We ran DFT (r2SCAN) on KZrSbO5 in C2/c and found that its theoretical smallest direct gap is 2.502 eV.